Al5In2P2As5 (Cm), neutral vacancy on the Al sublattice (VAl) (site 1 of 5), 42-atom cell, from the pure elements; LDA (remark: doubtful: it includes the strain energy of another functional's geometry); energy of formation 4.34 eV
Pt2SnS4Se2 (P3m1), neutral vacancy on the S sublattice (VS) (site 2 of 4), 36-atom cell, from the pure elements; vdW-DF-cx (remark: doubtful: it relaxed to a cell whose proportions differ from the given one's by over 8%); energy of formation 2.59 eV
La2AsTe (P4/mmm), neutral Te-on-As antisite defect (TeAs), 32-atom cell, from the pure elements; MACE-MPA-0 (machine-learned potential); energy of formation -0.38 eV
ZnCdMg2O4 (P4/mmm), neutral vacancy on the Zn sublattice (VZn), 32-atom cell, from the pure elements; PBEsol; energy of formation 3.34 eV
CuScCaS2Te (Cmcm), neutral vacancy on the Ca sublattice (VCa), 36-atom cell, from the pure elements; LDA (remark: doubtful: it includes the strain energy of another functional's geometry); energy of formation 3.83 eV
HfWC (P31m), neutral W-on-Hf antisite, 27-atom cell, from the pure elements; r2SCAN; energy of formation 0.93 eV
InPt2Mg (I4/mmm), neutral Pt-on-Mg antisite defect (PtMg), 32-atom cell, from the pure elements; HSE06 (remark: doubtful: it includes the strain energy of another functional's geometry); energy of formation 0.89 eV
Ga8P3As2Sb3 (P3m1), neutral Ga vacancy (next to 4 P), 48-atom cell, from the pure elements; r²SCAN+rVV10; energy of formation 4.18 eV
Ca2CoPtN (P4/mmm), neutral Co vacancy, 30-atom cell, from the pure elements; PBEsol (remark: doubtful); energy of formation 1.78 eV
ZrHfC (P3m1), neutral vacancy on the Zr sublattice (VZr), 27-atom cell, from the pure elements; PBEsol; energy of formation 4.86 eV
Pd6Ba2SiP (R-3m), neutral interstitial Ba (Ba_i), 30-atom cell, from the pure elements; SevenNet-0 (machine-learned potential) (remark: doubtful); energy of formation 2.31 eV
Cs4AuBr3 (Cmmm), neutral Cs interstitial, 32-atom cell, from the pure elements; HSE06; energy of formation 1.51 eV